Task: estimate the DFT (r2SCAN) result for the 193Ir Mössbauer spectrum of La2FeIr2 (space group Immm).
Answer: Ir isomer shift δ (vs. Ir metal) 1.89 mm/s

Task: estimate the DFT (r2SCAN) result for Ni$_{5}$RhZn$_{6}$ (space group Cmmm, orthorhombic).
Answer: unscreened Drude plasma frequency ħω_p 5.02 eV, smallest principal Drude plasma energy ħω_p 4.91 eV, energy of the lowest plasmon mode 14.00 eV, −ε′/ε″ (633 nm) 0.39, opaque-surface solar absorptance α$_{sol}$ 38 % and daylight transmission at 10 nm thickness 30 %

Task: estimate the DFT (r2SCAN) result for Sr$_{2}$NpPuN$_{4}$ (space group P2/m, monoclinic).
Answer: n(Np 6d) per atom summed over filled states 1.7, normalized first moment of the occupied Np 6d projected density of states about E$_{F}$ -3.14 eV, n(Np 5f) per atom summed over filled states 3.8, normalized first moment of the occupied Np 5f projected density of states about E$_{F}$ -1.15 eV, n(Pu 6d) per atom summed over filled states 1.7 and normalized first moment of the occupied Pu 6d projected density of states about E$_{F}$ -3.05 eV

Q: What does DFT (r2SCAN) give for HfTi4Rh (space group C2/m)?
A: The mean atoms-in-molecules (AIM) charge on Hf is 0.56 e, the mean atoms-in-molecules (AIM) charge on Ti is 0.51 e and the mean atoms-in-molecules (AIM) charge on Rh is -2.60 e.